DFT results

* Ru2Al3 (space group I4/mmm), Ta migration by the vacancy mechanism, starting from Ta on Ru's site and a vacancy of Ru, whose lowest pair has Ta moved to Al's site: RPBE on r2SCAN geometries (remark: the same calculation in r2SCAN missed its lab check; an upper bound) activation energy of diffusion at a fixed vacancy concentration 2.88 eV